{"formula": "monoclinic zirconium oxide", "sg": "P21/c", "case": "Se_O, charge +3, spin 1/2, on the O site with 3 Zr at a mean 2.09 Å, about C1 symmetry, nucleus: Zr with 7 O at 2.03 to 2.30 Å and 1 Se at 3.54 Å, 3.54 Å from the atom with the most spin", "xc": "HSE06", "remark": "this charge is never the stable one; the isotropic part lacks core polarization", "axial ⁹¹Zr hyperfine coupling b (A∥ = a + 2b) [MHz]": -1.39}